Computed values

Crystal, Space group, System, Method, Result, experiment
NiCuAl2, "P4mm, No. 99", on the lattice of PtCuAl2, revTPSS, electronic density of states near the Fermi level (within about 0.2 eV) 0.453 states/eV per atom; mean carrier speed at the Fermi energy 6.462 10⁵ m/s, -
TiMoN2, "P-6m2, No. 187", -1% biaxial strain in the (10-10) plane, PBEsol, electronic density of states near the Fermi level (within about 0.2 eV) 0.357 states/eV per atom; mean carrier speed at the Fermi energy 2.117 10⁵ m/s; energy difference ΔE with respect to the unstrained lattice 4.958 meV atom⁻¹; half-trace of the in-plane stress tensor (compression negative) -7.625 GPa, -
CoPd, R-3m, -, PBE, electronic density of states near the Fermi level (within about 0.2 eV) 1.164 states/eV per atom; mean carrier speed at the Fermi energy 3.390 10⁵ m/s; spin polarization near the Fermi level -75.60 %; maximum local spin moment 1.924 μB, "CoPd (phase not stated): ordered moment = 2 μB (for Co, neutron diffraction)"
Ag2Cd, "I4/mmm, No. 139", -0.75% biaxial strain in the (001) plane, r²SCAN, electronic density of states near the Fermi level (within about 0.2 eV) 0.273 states/eV per atom, -